{"formula": "Ni3SO6", "sg": "No. 148", "xc": "PBE+U", "net magnetization [Bohr magnetons per atom]": 0.00}
{"formula": "Ba2RuSnO6", "sg": "No. 123", "xc": "SCAN", "remark": "doubtful: the run may have ended in a false, metastable or unconverged electronic or spin state", "net magnetization [Bohr magnetons per atom]": 0.00}
{"formula": "ErVC2", "sg": "No. 166", "xc": "PBE+U", "net magnetization [Bohr magnetons per atom]": 0.75}
{"formula": "L12-ordered NiPd3", "xc": "PBE", "remark": "doubtful", "net magnetization [Bohr magnetons per atom]": 0.35}
{"formula": "CoPt2Cu", "sg": "No. 10", "xc": "revPBE", "net magnetization [Bohr magnetons per atom]": 0.56}
{"formula": "γ′-tetracobalt nitride", "case": "uniaxial strain ∥ [111]: +2.4%, transverse dimensions constant", "xc": "LDA", "net magnetization [Bohr magnetons per atom]": 1.21}
{"formula": "BaNi4In12", "sg": "Im-3", "xc": "PBE", "net magnetization [Bohr magnetons per atom]": 0.00}
{"formula": "ZrTiCu2", "sg": "Cm", "case": "+1% uniaxial strain along [001]", "xc": "PBEsol", "net magnetization [Bohr magnetons per atom]": 0.00}
{"formula": "α′-NaV2O5", "xc": "LAK", "net magnetization [Bohr magnetons per atom]": 0.12}
{"formula": "CuWO4", "sg": "P-1", "xc": "HSE06", "net magnetization [Bohr magnetons per atom]": 0.17}
{"formula": "Fe2CoPd", "sg": "No. 123", "xc": "PBE", "net magnetization [Bohr magnetons per atom]": 1.94}
{"formula": "fcc nickel", "xc": "r2SCAN", "net magnetization [Bohr magnetons per atom]": 0.71, "lab value": "saturation moment per atom = 0.62 μB (0 K)"}